Computed values

| formula | system | method | remark | Hf 4f binding-energy shift from gaseous HfF4 (Fermi-level reference for the solid, vacuum-level reference for the gas) [eV] |
|---|---|---|---|---|
| TiN(001)/a-HfO2/TiN(001) stack | Hf atom (bonded to 5 O at 2.02 to 2.21 Å, 1 H at 2.14 Å and 1 N at 2.42 Å; bonded to the added H; 2.5 Å into the amorphous HfO2 from the electrode's outer plane) at interstitial H (1.6 Å into the amorphous HfO2 from the electrode's outer plane) in a stack | LAK ΔSCF on r2SCAN geometries | atoms' shifts narrowly missed their lab check; one small model of the interface; the stack has a lower, rebuilt form; includes a wider rearrangement of the stack; atoms move off their sites; a final state screened by an electron from the metal, up to 1 eV under the poorly screened one; the oxide's binding energies are probably too high | -7.99 |